Computed values

According to DFT-PBEsol, P at the Σ19 (331) symmetric tilt grain boundary about [1-10] in fcc Cu (0.9 solute atoms per nm²) (remark: the same calculation in r2SCAN missed its lab check) has a min. E_seg, E(most stable segregation site) − E(most stable site in bulk Cu) of -0.50 eV.